Calculated properties

rutile tin dioxide (P4₂/mnm, #136), +1% biaxial strain in the (100) plane / DFT-HSE06 / cell length c 3.220 Å / mass per unit volume 6.892 g/cm^3 / nearest-neighbor distance averaged over all atoms 2.059 Å / minimum first-shell distance around O 2.059 Å / maximum distance from O to its first-shell neighbors 2.069 Å / strain perpendicular to the (100) plane -1.267 % [measured: unstrained SnO2 (cassiterite, P42/mnm): a = 4.718, c = 3.161 Å; unstrained SnO2 (rutile, P42/mnm): density = 6.85 g/cm³]
tetragonal LaAu₂Zn₂ (I4/mmm, #139), +1.5% uniaxial strain along [001] / vdW-DF-cx / electronic density of states near the Fermi level (within about 0.2 eV) 0.544 states/eV per atom
zinc-blende aluminum phosphide (F4̄3m, #216) / LAK / cell volume per atom 20.8 Å³ per atom
cubic V₃Mo₅ (Im3̄m, #229) / DFT-HSE06 (remark: doubtful: it includes the strain energy of another functional's geometry) / formation energy -0.14 eV atom⁻¹
monoclinic Zn₂Sb₂O₇ (C2/c, #15), on the lattice of Zn2V2O7 / DFT-r2SCAN / nearest-neighbor distance averaged over all atoms 1.876 Å / avg. NN distance at the Sb site (4 neighbors) 1.879 Å
monoclinic BaPbCu₄O₆ (C2/m, #12) / SevenNet-0 (machine-learned potential) / formation energy -1.00 eV atom⁻¹
orthorhombic Sr₂NiSi₃ (Pmm2, #25) / DFT-PBEsol / electrical resistivity at 300 K 30.6 μΩ cm
rhombohedral Cs₂Na₂CdP₂ (R3̄m, #166) / DFT-r2SCAN / cell volume per atom 36.2 Å³ per atom
rhombohedral MoV₂S₆ (R3̄, #148), on the lattice of MoSn2S6 / r2SCAN-L / net magnetization 0.44 μ_B/atom
rhombohedral RuAg₄ (R3̄m, #166) / DFT-PBEsol / elastic stiffness coefficient c13 89.88 GPa / elastic stiffness coefficient c33 229.5 GPa / elastic stiffness coefficient c44 34.95 GPa / largest atomic spin magnetic moment 0.675 μB / ν_H 0.349 / polycrystalline P-wave velocity 4.401 km s⁻¹
2H-SnS2 (P-3m1) / r2SCAN+D3(BJ) / highest Gamma-point phonon wavenumber of the calculated cell 345.1 1/cm
tetragonal Ga₂AlP₂Sb (I4̄m2, #119), at 1.5 GPa / PET-OMat-S (machine-learned potential) / cell volume per atom 23.1 Å³ per atom
Ba2ZnO2Br2 (C2/m) / DFT-r2SCAN / mass per unit volume 5.036 g/cm^3 / nearest-neighbor distance averaged over all atoms 2.448 Å / cell length a 11.84 Å / cell length b 4.251 Å / cell length c 8.202 Å / lattice angle β of the conventional cell 121.8 degrees
monoclinic KRbCaZn₂Se₄ (Cm, #8) / r2SCAN+D4 / electron effective mass 0.25 mₑ
monoclinic WMoSiGe₃ (Cm, #8), +1% uniaxial strain along [100], other dimensions held / DFT-HSE06 / theoretical E_g 0.00 eV
tetragonal Ti₃Mo₂Pd (P4/mmm, #123) / PET-MAD-S 1.6 (machine-learned potential) / cell volume per atom 15.7 Å³ per atom